{"formula": "cubic PdSe2", "xc": "LDA", "density of electronic states g(E) within roughly 0.4 eV on either side of the Fermi level [states/eV per atom]": 0.552}
{"formula": "AgAlO2", "sg": "Pna21", "case": "(100) surface, 8.0 Å film", "xc": "MACE-MPA-0 (machine-learned potential)", "surface formation energy [J/m^2]": 1.0}
{"formula": "monoclinic Zn2Si2PAs3", "sg": "C2, No. 5", "xc": "r2SCAN", "remark": "doubtful: it includes the strain energy of another functional's geometry", "ΔHf [eV/atom]": -0.3}
{"formula": "tetragonal AlGa3P4", "sg": "I-42m, No. 121", "case": "Se substituting for P (Se(P)), on 1 of 16 sublattice sites", "xc": "r2SCAN", "unit-cell edge length a [angstrom]": 5.494, "lattice parameter c [angstrom]": 10.87, "average of the 4 shortest interatomic distances from the doping site [angstrom]": 2.528, "ΔV_atom/V_atom [%]": 0.816}
{"formula": "orthorhombic Sn2In6AgAu7", "sg": "Pmm2, No. 25", "xc": "HISS", "density of electronic states g(E) within roughly 0.4 eV on either side of the Fermi level [states/eV per atom]": 0.278}
{"formula": "Al2S3", "case": "Zn substituting for Al (Zn(Al)) (6-fold site) in a sheet, on 1 of 8 sublattice sites", "xc": "LDA", "remark": "doubtful", "E_vac − E_VBM [eV]": 6.6}
{"formula": "Au6AgIn2", "sg": "P42/mnm", "case": "(100) surface, 4.4 Å film", "xc": "HSE06", "computed VBM–CBM gap [eV]": 0.0}
{"formula": "Mo5Se8Te2", "case": "neutral Te vacancy (site 2 of 2) in a sheet, 30-atom cell", "xc": "PBEsol", "remark": "doubtful", "E_vac − E_VBM [eV]": 5.1}